Calculated properties

Task: estimate the DFT (r2SCAN) result for tetragonal Cu2S4SbZn [I-42m].
Answer: number of electrons in occupied 3d states per Cu atom 9.7, E_F-referenced center of mass of the occupied Cu 3d partial DOS -2.26 eV, number of electrons in occupied 3d states per Zn atom 10, E_F-referenced center of mass of the occupied Zn 3d partial DOS -7.48 eV, number of electrons in occupied 5s states per Sb atom 1.8 and E_F-referenced center of mass of the occupied Sb 5s partial DOS -9.56 eV

Q: What does r²SCAN+rVV10 give for LaYAg2Sb4 [P4mm]?
A: The number of electrons in occupied 5d states per La atom is 2.3, the E_F-referenced center of mass of the occupied La 5d partial DOS is -2.49 eV, the number of electrons in occupied 4f states per La atom is 0.2, the E_F-referenced center of mass of the occupied La 4f partial DOS is -1.37 eV, the number of electrons in occupied 4d states per Y atom is 2.2 and the E_F-referenced center of mass of the occupied Y 4d partial DOS is -2.52 eV.

Task: estimate the DFT (r2SCAN) result for cubic CoGa12U4 [Im-3m].
Answer: number of electrons in occupied 6d states per U atom 3.1, E_F-referenced center of mass of the occupied U 6d partial DOS -3.09 eV, number of electrons in occupied 5f states per U atom 2.9, E_F-referenced center of mass of the occupied U 5f partial DOS -0.82 eV, number of electrons in occupied 3d states per Co atom 8.0 and E_F-referenced center of mass of the occupied Co 3d partial DOS -1.55 eV

Q: What does r²SCAN+rVV10 give for monoclinic Cl3H2IRb6 [C2/m]?
A: The number of electrons in occupied 4p states per Rb atom is 6.0, the VBM-referenced center of mass of the occupied Rb 4p partial DOS is -10.38 eV, the number of electrons in occupied 1s states per H atom is 1.6, the VBM-referenced center of mass of the occupied H 1s partial DOS is -0.12 eV, the number of electrons in occupied 5p states per I atom is 5.7 and the VBM-referenced center of mass of the occupied I 5p partial DOS is -1.62 eV.